First-principles data

crystal; symmetry; functional; Zr–Zr nearest-neighbor distance [angstrom]; shortest Zr–Sb bond length [angstrom]
Zr5Sb; C2/m; r2SCAN meta-GGA; 3.10; 3.12